- Pt5Mg in P4/mmm, lattice parameters set to Pt5Ag values: HSE12 wavenumber of the lowest-lying optical phonon at the Brillouin zone centre (negative if imaginary) 45.51 cm^-1
- Co4PtNi in P6/mmm, at 6 GPa: EAM (force field) wavenumber of the lowest-lying optical phonon at the Brillouin zone centre (negative if imaginary) -98.13 cm^-1
- SrAuSF in P4/nmm: PET-MAD-S 1.6 (machine-learned potential) wavenumber of the lowest-lying optical phonon at the Brillouin zone centre (negative if imaginary) -89.23 cm^-1
- Cs3Au3P2 in R-3m, +1.5% uniaxial strain along [11-20]: r2SCAN wavenumber of the lowest-lying optical phonon at the Brillouin zone centre (negative if imaginary) 31.74 cm^-1